| Crystal | Case | Method | Remark | Result |
|---|---|---|---|---|
| interstitial H at the coincidence interface of RuAl(110) with Ti-terminated TiN(111) | one solute atom per 1.64 nm², matched at 13:21 surface cells, rotated by 11.3°, TiN strained by 1.7% and -1.2% | GGA-PBEsol | not checked against measurements; an idealized interface, with no sites tried inside the TiN | segregation energy of the most favorable segregation site, with respect to an interstitial site in bulk RuAl (negative for binding) -0.64 eV |
| interstitial B at the Σ9 symmetric tilt grain boundary (221)[1-10] in RuAl (CsCl prototype) | ground-state interstitial site, Γ = 1/0.80 atoms/nm² | r²SCAN | not checked against measurements | segregation energy, E_seg, with the solute at an interstitial site in bulk RuAl as reference (negative for attraction) -1.78 eV |
| interstitial B at the metastable form of the coincidence interface of RuAl(110) with O-terminated α-quartz SiO2(0001) | most stable interstitial site, one solute atom per 1.26 nm², matched at 10:6 surface cells, rotated by 0°, SiO2 strained by 1.1% and -1% | r²SCAN | not checked against measurements; an idealized interface, with no sites tried inside the SiO2; the partner has distorted; the clean interface may be only metastable; may not be fully relaxed; the host has moments that may be an artifact; the interface was relaxed in a higher electronic state | segregation energy, E_seg, with the solute at an interstitial site in bulk RuAl as reference (negative for attraction) -1.59 eV |
| interstitial O at the coincidence interface of RuAl(110) with Si-terminated 3C-SiC(111) | most stable interstitial site, one solute atom per 1.64 nm², matched at 13:20 surface cells, rotated by 16.1°, SiC strained by 0.8% and -1.3% | r²SCAN | not checked against measurements; an idealized interface, with no sites tried inside the SiC | segregation energy, E_seg, with the solute at an interstitial site in bulk RuAl as reference (negative for attraction) -2.63 eV |